We ran LDA on Ag₃Zn (Cmmm) (remark: doubtful: the k-mesh, or the interpolation on it, may be too coarse) and found that its lattice parameter a is 5.529 Å, its b is 7.957 Å and its lattice constant c is 2.798 Å.